Ba$_6$RhPt$_2$ intermetallic [Pnnm, No. 58]
functional: r2SCAN meta-GGA
Ba 5d PDOS at E$_F$ (states/eV/Ba atom): 0.58
Rh 4d PDOS at E$_F$ (states/eV/Rh atom): 0.098
Pt 5d PDOS at E$_F$ (states/eV/Pt atom): 0.039

ordered YIn$_{0.8}$Al$_{0.2}$ [P4/mmm, No. 123]
functional: r2SCAN meta-GGA
Y 4d PDOS at E$_F$ (states/eV/Y atom): 0.58
In 5s PDOS at E$_F$ (states/eV/In atom): 0.049
In 5p PDOS at E$_F$ (states/eV/In atom): 0.18
Al 3p PDOS at E$_F$ (states/eV/Al atom): 0.15

Ca3GaAlSi2 [Imm2]
functional: r2SCAN meta-GGA
Ca 3d PDOS at E$_F$ (states/eV/Ca atom): 0.27
Ga 4s PDOS at E$_F$ (states/eV/Ga atom): 0.035
Ga 4p PDOS at E$_F$ (states/eV/Ga atom): 0.21
Al 3p PDOS at E$_F$ (states/eV/Al atom): 0.20
Si 3p PDOS at E$_F$ (states/eV/Si atom): 0.14

MgPdCuSi [F-43m]
functional: r2SCAN meta-GGA
Pd 4d PDOS at E$_F$ (states/eV/Pd atom): 0.18
Cu 3d PDOS at E$_F$ (states/eV/Cu atom): 0.078
Si 3p PDOS at E$_F$ (states/eV/Si atom): 0.45

TaSb2 [C2/m]
functional: r2SCAN meta-GGA
Ta 5d PDOS at E$_F$ (states/eV/Ta atom): 0.22
Sb 5s PDOS at E$_F$ (states/eV/Sb atom): 0.007
Sb 5p PDOS at E$_F$ (states/eV/Sb atom): 0.050

SrMgCu intermetallic [C2/m, No. 12]
functional: r2SCAN meta-GGA
Sr 4d PDOS at E$_F$ (states/eV/Sr atom): 0.94
Cu 3d PDOS at E$_F$ (states/eV/Cu atom): 0.074

Sr$_6$Ag$_5$In intermetallic [Immm, No. 71]
functional: r2SCAN meta-GGA
Sr 4d PDOS at E$_F$ (states/eV/Sr atom): 0.83
Ag 4d PDOS at E$_F$ (states/eV/Ag atom): 0.036
In 5s PDOS at E$_F$ (states/eV/In atom): 0.031
In 5p PDOS at E$_F$ (states/eV/In atom): 1.02

hafnium vanadium selenide Hf$_3$VSe$_8$ [R$\bar{3}$m, No. 166]
functional: r²SCAN+rVV10
Hf 5d PDOS at E$_F$ (states/eV/Hf atom): 0.058
V 3d PDOS at E$_F$ (states/eV/V atom): 1.12
Se 4p PDOS at E$_F$ (states/eV/Se atom): 0.22

erbium magnesium germanide Er$_2$MgGe$_2$ [P4/mbm, No. 127]
functional: r2SCAN meta-GGA
Er 5d PDOS at E$_F$ (states/eV/Er atom): 0.42
Ge 4s PDOS at E$_F$ (states/eV/Ge atom): 0.003
Ge 4p PDOS at E$_F$ (states/eV/Ge atom): 0.13

ordered AgTe$_{0.5}$Se$_{0.25}$S$_{1.25}$ [Amm2, No. 38]
functional: r²SCAN+rVV10
Ag 4d PDOS at E$_F$ (states/eV/Ag atom): 0.14
Te 5s PDOS at E$_F$ (states/eV/Te atom): 0.002
Te 5p PDOS at E$_F$ (states/eV/Te atom): 0.11
Se 4p PDOS at E$_F$ (states/eV/Se atom): 0.60
S 3p PDOS at E$_F$ (states/eV/S atom): 0.24

Zr$_{10}$CuSn$_7$ intermetallic [P$\bar{3}$1m, No. 162]
functional: r2SCAN meta-GGA
Zr 4d PDOS at E$_F$ (states/eV/Zr atom): 0.84
Cu 3d PDOS at E$_F$ (states/eV/Cu atom): 0.14
Sn 5s PDOS at E$_F$ (states/eV/Sn atom): 0.008
Sn 5p PDOS at E$_F$ (states/eV/Sn atom): 0.12

Ru$_4$RhPt$_4$ intermetallic [I4/mmm, No. 139]
functional: r2SCAN meta-GGA
Ru 4d PDOS at E$_F$ (states/eV/Ru atom): 1.16
Rh 4d PDOS at E$_F$ (states/eV/Rh atom): 1.05
Pt 5d PDOS at E$_F$ (states/eV/Pt atom): 0.51

La$_{12}$Co$_5$Zn intermetallic [Immm, No. 71]
functional: r2SCAN meta-GGA
La 5d PDOS at E$_F$ (states/eV/La atom): 0.64
La 4f PDOS at E$_F$ (states/eV/La atom): 0.069
Co 3d PDOS at E$_F$ (states/eV/Co atom): 0.36
Zn 3d PDOS at E$_F$ (states/eV/Zn atom): 0.005

V2CuAu [P4mm]
functional: r2SCAN meta-GGA
V 3d PDOS at E$_F$ (states/eV/V atom): 0.19
Cu 3d PDOS at E$_F$ (states/eV/Cu atom): 0.022
Au 5d PDOS at E$_F$ (states/eV/Au atom): 0.019

Y$_5$RuRh$_2$ intermetallic [Pbam, No. 55]
functional: r2SCAN meta-GGA
Y 4d PDOS at E$_F$ (states/eV/Y atom): 0.61
Ru 4d PDOS at E$_F$ (states/eV/Ru atom): 0.16
Rh 4d PDOS at E$_F$ (states/eV/Rh atom): 0.23

Ba3Ag3Ga [C2/m]
functional: r2SCAN meta-GGA
Ba 5d PDOS at E$_F$ (states/eV/Ba atom): 0.87
Ag 4d PDOS at E$_F$ (states/eV/Ag atom): 0.037
Ga 4s PDOS at E$_F$ (states/eV/Ga atom): 0.040
Ga 4p PDOS at E$_F$ (states/eV/Ga atom): 0.78

Zr5Ti4Ir4 [I4/m]
functional: r2SCAN meta-GGA
Zr 4d PDOS at E$_F$ (states/eV/Zr atom): 0.74
Ti 3d PDOS at E$_F$ (states/eV/Ti atom): 0.74
Ir 5d PDOS at E$_F$ (states/eV/Ir atom): 0.25

lanthanum rhodium copper antimonide La$_2$Rh$_5$Cu$_2$Sb [P4/mbm, No. 127]
functional: r2SCAN meta-GGA
La 5d PDOS at E$_F$ (states/eV/La atom): 0.26
La 4f PDOS at E$_F$ (states/eV/La atom): 0.052
Rh 4d PDOS at E$_F$ (states/eV/Rh atom): 0.87
Cu 3d PDOS at E$_F$ (states/eV/Cu atom): 0.28
Sb 5s PDOS at E$_F$ (states/eV/Sb atom): 0.048
Sb 5p PDOS at E$_F$ (states/eV/Sb atom): 0.48

V3Ru4Cu [R-3m]
functional: r2SCAN meta-GGA
V 3d PDOS at E$_F$ (states/eV/V atom): 0.43
Ru 4d PDOS at E$_F$ (states/eV/Ru atom): 0.16
Cu 3d PDOS at E$_F$ (states/eV/Cu atom): 0.088

YCu$_4$Al intermetallic [Cmmm, No. 65]
functional: r2SCAN meta-GGA
Y 4d PDOS at E$_F$ (states/eV/Y atom): 0.88
Cu 3d PDOS at E$_F$ (states/eV/Cu atom): 0.12
Al 3p PDOS at E$_F$ (states/eV/Al atom): 0.61

MnRu intermetallic [Pm$\bar{3}$m, No. 221]
functional: r2SCAN meta-GGA
Mn 3d PDOS at E$_F$ (states/eV/Mn atom): 0.23
Ru 4d PDOS at E$_F$ (states/eV/Ru atom): 0.54

thallium silver ruthenium bromide TlAg$_2$RuBr$_8$ [P2/m, No. 10]
functional: r²SCAN+rVV10
Tl 6s PDOS at E$_F$ (states/eV/Tl atom): 0.007
Tl 6p PDOS at E$_F$ (states/eV/Tl atom): 0.003
Ag 4d PDOS at E$_F$ (states/eV/Ag atom): 0.20
Ru 4d PDOS at E$_F$ (states/eV/Ru atom): 1.41
Br 4p PDOS at E$_F$ (states/eV/Br atom): 0.17

Ti4SnBiN2 [P-6m2]
functional: r2SCAN meta-GGA
Ti 3d PDOS at E$_F$ (states/eV/Ti atom): 0.96
Sn 5s PDOS at E$_F$ (states/eV/Sn atom): 0.032
Sn 5p PDOS at E$_F$ (states/eV/Sn atom): 0.26
Bi 6s PDOS at E$_F$ (states/eV/Bi atom): 0.017
Bi 6p PDOS at E$_F$ (states/eV/Bi atom): 0.38
N 2p PDOS at E$_F$ (states/eV/N atom): 0.062

VCuZn$_2$ intermetallic [P4/mmm, No. 123]
functional: r2SCAN meta-GGA
V 3d PDOS at E$_F$ (states/eV/V atom): 0.66
Cu 3d PDOS at E$_F$ (states/eV/Cu atom): 0.058
Zn 3d PDOS at E$_F$ (states/eV/Zn atom): 0.007

GaAl [I41/amd]
functional: r2SCAN meta-GGA
Ga 4s PDOS at E$_F$ (states/eV/Ga atom): 0.12
Ga 4p PDOS at E$_F$ (states/eV/Ga atom): 0.24
Al 3p PDOS at E$_F$ (states/eV/Al atom): 0.21

chromium niobium sulfide CrNb$_2$S$_6$ [C2/m, No. 12]
functional: r²SCAN+rVV10
Cr 3d PDOS at E$_F$ (states/eV/Cr atom): 0.19
Nb 4d PDOS at E$_F$ (states/eV/Nb atom): 0.79
S 3p PDOS at E$_F$ (states/eV/S atom): 0.12

NbVCu intermetallic [P2$_1$/m, No. 11]
functional: r2SCAN meta-GGA
Nb 4d PDOS at E$_F$ (states/eV/Nb atom): 0.89
V 3d PDOS at E$_F$ (states/eV/V atom): 0.98
Cu 3d PDOS at E$_F$ (states/eV/Cu atom): 0.16

AuZn intermetallic [P2/m, No. 10]
functional: r2SCAN meta-GGA
Au 5d PDOS at E$_F$ (states/eV/Au atom): 0.052
Zn 3d PDOS at E$_F$ (states/eV/Zn atom): 0.004

SrY2Ag2Al7 [R-3m]
functional: r2SCAN meta-GGA
Sr 4d PDOS at E$_F$ (states/eV/Sr atom): 0.43
Y 4d PDOS at E$_F$ (states/eV/Y atom): 0.94
Ag 4d PDOS at E$_F$ (states/eV/Ag atom): 0.045
Al 3p PDOS at E$_F$ (states/eV/Al atom): 0.27

neodymium iridium phosphide NdIrP [I4$_1$md, No. 109]
functional: r2SCAN meta-GGA
Nd 5d PDOS at E$_F$ (states/eV/Nd atom): 0.53
Ir 5d PDOS at E$_F$ (states/eV/Ir atom): 0.57
P 3p PDOS at E$_F$ (states/eV/P atom): 0.37

lanthanum gallium germanide La$_{12}$Ga$_9$Ge$_{11}$ [Amm2, No. 38]
functional: r2SCAN meta-GGA
La 5d PDOS at E$_F$ (states/eV/La atom): 0.53
La 4f PDOS at E$_F$ (states/eV/La atom): 0.072
Ga 4s PDOS at E$_F$ (states/eV/Ga atom): 0.017
Ga 4p PDOS at E$_F$ (states/eV/Ga atom): 0.24
Ge 4s PDOS at E$_F$ (states/eV/Ge atom): 0.007
Ge 4p PDOS at E$_F$ (states/eV/Ge atom): 0.17

molybdenum chromium boride MoCrB$_2$ [I4$_1$md, No. 109]
functional: r2SCAN meta-GGA
Mo 4d PDOS at E$_F$ (states/eV/Mo atom): 0.57
Cr 3d PDOS at E$_F$ (states/eV/Cr atom): 1.12
B 2p PDOS at E$_F$ (states/eV/B atom): 0.092